DFT results

When a C atom (in C7H20NSi, which has no bond to the surface; bonded to 2 H, N and C; one of 2 alike) of reacted SiMe3(NEt2) (turned into C7H20NSi (with H from the slab, with no bond to the surface)) on amorphous SiO2 with 4.1 OH groups/nm² (areal coverage of 0.69 per square nanometer) is calculated with HSE06 ΔSCF on r2SCAN+rVV10 geometries (remark: its lab check passed, but had no case like this; one small patch, and a learned potential made the glass; the surface is metastable, as it has a lower form; other products may be lower), the C 1s core-level binding energy (CLBE, from the surface's pre-adsorption vacuum level, aligned to one measured peak) is 292.15 eV.
When *SiHCH2CHCH2 → *SiCH2CHCH2 + *H on CoSi2(111) (Si-terminated) is calculated with RPBE//rev-vdW-DF2 (remark: not checked against measurements), the reaction energy with each species adsorbed separately is -0.57 eV.
When randomly distributed N interstitials in aluminium [Fm-3m] (12.0 defects per 100 lattice sites) is calculated with PBEsol, the N(EF) is 0.35 states/(eV atom).
We ran r2SCAN+rVV10//rev-vdW-DF2 on CH3O adsorbed on Co(0001) (A = 0.85 nm²) (remark: not checked against measurements) and found that its ΔEf per adsorbate at θ = 1.2 nm⁻² (ref. CH4(g), H2O(g), H2(g)) is 0.17 eV, its ΔEf per adsorbate at θ = 2.4 nm⁻² (ref. CH4(g), H2O(g), H2(g)) is 0.30 eV, its ΔEf per adsorbate at θ = 3.5 nm⁻² (ref. CH4(g), H2O(g), H2(g)) is 0.31 eV, its ΔEf per adsorbate at θ = 4.7 nm⁻² (ref. CH4(g), H2O(g), H2(g)) is 0.37 eV, its ΔEf per adsorbate at θ = 5.9 nm⁻² (ref. CH4(g), H2O(g), H2(g)) is 0.43 eV and its ΔEf per adsorbate at θ = 7.1 nm⁻² (ref. CH4(g), H2O(g), H2(g)) is 0.45 eV.
When *RuF5 + *Zn → *RuF4 + *ZnF on Ru(0001) is calculated with r2SCAN+rVV10//rev-vdW-DF2 (remark: this method puts whole depositions too far uphill), the reaction energy with each species adsorbed separately is -0.50 eV.
We ran DD-PBE0 on HSE06 geometries on the In-C pair (In_{Si}–C_{i}) in elemental silicon-I (charge 0, spin 1/2, about Cs symmetry, nucleus: In with 5 Si at 2.54 to 3.02 Å, part of the defect, 3.92 Å from the atom with the most spin) (remark: sensitive to the k-mesh) and found that its local spin population from Voronoi analysis is 0.000 electrons.
We ran scalar-relativistic r2SCAN on a two-atom system of uncharged H and Cl in free space (lowest unrestricted SCF solution located) and found that its net number of unpaired electrons at 0.6 Å is 0.00, its net number of unpaired electrons at 0.7 Å is 0.00, its net number of unpaired electrons at 0.8 Å is 0.00, its net number of unpaired electrons at 0.9 Å is 0.00, its net number of unpaired electrons at 1 Å is 0.00 and its net number of unpaired electrons at 1.1 Å is 0.00.
When the gas-phase electron-impact dissociative ionization e + InH3(OH2) → InH2(OH2)⁺ + H + 2e is calculated with B2GP-PLYP-D3(BJ)//ωB97X-D3(BJ) (remark: not checked against measurements), the reaction threshold energy from thermochemistry at 0 K is 8.76 eV.